Task: estimate the HSE06 result for LuAu$_{5}$ (F-43m, cubic) (remark: without LO-TO splitting).
Answer: highest-frequency Γ mode without LO–TO splitting 232 cm-1

Task: estimate the MACE-MPA-0 (machine-learned potential) result for SrAg$_{2}$Zn (R3m, rhombohedral).
Answer: frequency of the lowest Γ-point optical mode (negative values denote imaginary frequencies) 51.90 cm-1

Q: What does HSE06+BSE give for CsRbH$_{2}$Se$_{2}$ (Pm, monoclinic)?
A: The electron–hole binding energy of the lowest direct excitonic state is 1.036 eV, the spectral position of the lowest-energy bright exciton is 2.605 eV and the BSE refractive index at 589 nm is 2.036.

Q: What does HSE06 give for HfCr$_{5}$Ga$_{2}$ (P-4m2, tetragonal)?
A: The volume per atom is 13.2 Å3/atom.

Q: What does HSE06 give for Pb4S3Se (P4/mmm)?
A: The calculated min. direct gap is 0.783 eV.

Task: estimate the r2SCAN+SOC result for Rb2Cd2SnTe4 (C2/m).
Answer: ΔH$_{f}$ -0.76 eV/atom

Q: What does r2SCAN give for ZnCdO$_{4}$ (P2$_{1}$/c, monoclinic)?
A: The volume per atom is 11.0 Å3/atom.

Q: What does r2SCAN give for Ti2SiC (P4/mmm) (+1% uniaxial strain along [100])?
A: The volume per atom is 13.4 Å3/atom.

Task: estimate the PET-OMAD-S (machine-learned potential) result for GaAlB$_{2}$N$_{4}$ (R3m, rhombohedral) (at 6 GPa).
Answer: isotropic average of the lattice thermal conductivity tensor at 300 K 51.80 W/m·K, lattice thermal conductivity κ$_{⊥}$ (normal to c) at 300 K 65.70 W/m·K and isotopically pure lattice thermal conductivity κ$_{pure}$ at 300 K, averaged over x, y and z 54.66 W/m·K

Q: What does BEEF-vdW give for NbAg$_{4}$ (I4/m, tetragonal) (biaxially strained by -3% in the (001) plane)?
A: The density of electronic states g(E) within roughly 0.2 eV on either side of the Fermi level is 0.945 states/eV per atom, the total energy per atom referenced to zero strain is 9.831 meV/atom and the mean in-plane stress (negative in compression) is -3.383 GPa.

Q: What does PBEsol give for Ba$_{2}$ScBiO$_{6}$ (Fm-3m, cubic)?
A: The frequency of the lowest Γ-point optical mode (negative values denote imaginary frequencies) is -61.43 cm-1, the mean high-frequency relative permittivity is 5.147, the n$_{∞}$ (orientational average) is 2.269 and the extraordinary minus ordinary refractive index is 0.000.

Task: estimate the PBEsol result for LiHfRhGe (F-43m, cubic).
Answer: ν$_{VRH}$ 0.297, polycrystalline longitudinal sound velocity 4.936 km s⁻¹, transverse acoustic velocity v$_{T}$ in polycrystalline form 2.653 km s⁻¹ and Debye temperature (elastic) 361.2 K